First-principles data

orthorhombic Ag₂AsSSe₂ (Cmc2₁) by r2SCAN+rVV10 → resistivity times mean free path along worst axis 163 ×10⁻¹⁶ Ω m²
tetragonal AuCuPd₂ (P4/mmm) by r²SCAN → resistivity times mean free path along worst axis 13.1 ×10⁻¹⁶ Ω m²
Mg2Pt2Al (C2/c) by r²SCAN → resistivity times mean free path along worst axis 33.0 ×10⁻¹⁶ Ω m²
monoclinic As₄HfNi₂Pd₂TiZr (Pm) by r²SCAN → resistivity times mean free path along worst axis 192 ×10⁻¹⁶ Ω m²
monoclinic Ca₃MgP (P2₁/m) by r2SCAN+rVV10 → resistivity times mean free path along worst axis 218 ×10⁻¹⁶ Ω m², spin polarisation of current -32 %
trigonal CrSeTe (P3m1) by r2SCAN+rVV10 → resistivity times mean free path along worst axis 42.0 ×10⁻¹⁶ Ω m², spin polarisation of current 25 %
Sr2Pt3AuIn4 (P-4m2) by r²SCAN → resistivity times mean free path along worst axis 28.8 ×10⁻¹⁶ Ω m²
orthorhombic Au₆Ca₂In₃ (Cmmm) by r²SCAN → resistivity times mean free path along worst axis 15.3 ×10⁻¹⁶ Ω m²